r2SCAN run on zinc-blende indium phosphide, beryllium–oxygen defect pair (Be_In–O_P), q = +2 finished: Bader charge of one P atom 2.7 Å from the defect center = 0.38 e, average Bader charge of 2 P atoms 2.9 Å from the defect center = -1.12 e, average Bader charge of 2 In atoms 4.0 Å from the defect center = 0.77 e, average Bader charge of 3 In atoms 4.1 Å from the defect center = 0.82 e, Bader charge of one In atom 4.3 Å from the defect center = 0.76 e, Bader charge of one P atom 4.4 Å from the defect center = -0.80 e